DFT results

At the r²SCAN level, a complex of an interstitial F atom and a F-on-O substitution in quartz (silicon(IV) oxide) in P3221 (q = 0) shows a Bader charge of Si (one atom 0.6 Å from the defect's centre) of 3.24 e, a Bader charge of O (one atom 1.4 Å from the defect's centre) of -1.61 e, a Bader charge of O (one atom 1.6 Å from the defect's centre) of -1.60 e, a Bader charge of O (one atom 1.7 Å from the defect's centre) of -1.61 e, a Bader charge of Si (one atom 3.3 Å from the defect's centre) of 3.24 e and a Bader charge of O (one atom 3.4 Å from the defect's centre) of -1.61 e. According to r²SCAN on r²SCAN+rVV10 geometries, a surface Si atom (bonded to O and 2 Si, and to F of the adsorbate; 1.5 Å below the adsorbate-free surface's top heavy atom) beside reacted hexafluorobutadiene (split into C4F5 (on Si) and F (on Si)) on Si(100)-(2×1), with one OH and one H on each dimer, and every OH on the same side of the row (coverage 0.85 per nm²) (remark: other products may be lower) has a Bader charge of Si (ground state) of 1.55 e and a Bader charge of Si (with the core hole, counting its charge) of 0.86 e.